DFT results

HSE06 gives H interstitial in amorphous In-Ga-Zn-O (In:Ga:Zn = 1:3:2) (168-atom sample no. 3) (remark: a learned potential made the glass; the activation energy is too high, to judge by measurements) a long-range migration enthalpy E$_{m}$ from the ground-state site, q = +1 of 1.59 eV.

r²SCAN predicts that H interstitial in amorphous In-Al-Zn-O (In:Al:Zn = 3:1:2) (154-atom sample no. 4) (remark: a learned potential made the glass; the activation energy is too high, to judge by measurements on In-Ga-Zn oxides) has a long-range migration enthalpy E$_{m}$ from the ground-state site, q = +1 of 1.47 eV.